When the Na4OI2(001)/NaI(100) heterointerface is calculated with r²SCAN+rVV10 with HSE06 band edges, the valence offset (film less substrate) is 0.731 eV and the conduction offset (film less substrate) is -0.0131 eV.
When the RbPrSe2(0001)/Ag2BaS2(0001) heterointerface is calculated with r²SCAN+rVV10 with HSE06 band edges (remark: 4f levels left out), the valence offset (film less substrate) is -0.538 eV and the conduction offset (film less substrate) is -0.0103 eV.
We ran r²SCAN+rVV10 with HSE06 band edges on the CaO(100)/MgSb2O6(001) heterointerface, fit 2 and found that its valence offset (film less substrate) is -0.106 eV and its conduction offset (film less substrate) is 1.93 eV.
When the NaF(100)/NaBr(100) heterointerface is calculated with r²SCAN+rVV10 with HSE06 band edges, the valence offset (film less substrate) is -2.02 eV and the conduction offset (film less substrate) is 1.48 eV.
When the hexagonal CdSe(10-10)/CaIr2P2(10-10) heterointerface is calculated with r²SCAN+rVV10 with HSE06 band edges, the valence offset (film less substrate) is -1.20 eV and the conduction offset (film less substrate) is -0.417 eV.
We ran r²SCAN+rVV10 with HSE06 band edges on the TlF3(010)/MgF2(100) heterointerface and found that its valence offset (film less substrate) is 0.205 eV and its conduction offset (film less substrate) is -6.19 eV.
We ran r²SCAN+rVV10 with HSE06 band edges on the SrSe(100)/DyNiSb(100) heterointerface (remark: 4f levels left out) and found that its valence offset (film less substrate) is -2.54 eV and its conduction offset (film less substrate) is -0.0285 eV.
We ran r²SCAN+rVV10 with HSE06 band edges on the Ba5Ta4O15(0001)/Cu2O(111) heterointerface and found that its valence offset (film less substrate) is -2.70 eV and its conduction offset (film less substrate) is -0.304 eV.